Ga on Si's site near the interface of amorphous SiO2 on amorphous InGaZnO4, 1.3 Å into the amorphous SiO2 from interface 1, at a site bonded to 4 O by TASK (remark: one site in one model; one charge is only metastable; involves a charge at which the stack's own anions bond to each other; the same calculation in HSE06 missed its lab check) => +1/0 trap level above the valence band edge of amorphous InGaZnO4 -0.32 eV, +1/-1 trap level above the valence band edge of amorphous InGaZnO4 -0.24 eV